First-principles data

## adsorbate-free Ni(111) surface, ordered monolayer of the phosphonic acid C6H7O3P (R-PO(OH)2 → RPO3H* + ½ H2, R = phenyl), grafting density 3.21 molecules/nm², 1 per simulation cell
BEEF-vdW on rev-vdW-DF2 geometries results
remark: not checked against measurements; uncertain by about 0.2 μB
Δμ<sub>spin</sub> of the ferromagnetic slab (coated − uncoated): 0.3 μB per molecule

## adsorbate-free Co(0001) surface, ordered monolayer of the phosphonic acid C10H6F17O3P (R-PO(OH)2 → RPO3H* + ½ H2, R = 1H,1H,2H,2H-perfluorodecyl), grafting density 3.17 molecules/nm², 1 per simulation cell
BEEF-vdW on rev-vdW-DF2 geometries results
remark: not checked against measurements; uncertain by about 0.2 μB
Δμ<sub>spin</sub> of the ferromagnetic slab (coated − uncoated): 0.1 μB per molecule